Calculated properties

formula  case  theory  remark  log10 of the forward rate coefficient in s⁻¹ per surface site at 200 °C, for unit coverages of the reactants  log10 of the forward rate coefficient in s⁻¹ per surface site at 300 °C, for unit coverages of the reactants  log10 of the forward rate coefficient in s⁻¹ per surface site at 400 °C, for unit coverages of the reactants  log10 of the site-normalized backward rate constant in s⁻¹ at unit coverages, 300 °C
Langmuir–Hinshelwood step HCOOH* + Cl* → HCOO* + HCl* on the (111) surface of Ir precovered with 7.8 Cl per nm²  cell cross-section 1.03 nm^2  harmonic transition-state theory on RPBE//rev-vdW-DF2  the search may have missed a lower arrangement of the layer  -7.9  -4.8  -2.7  0.3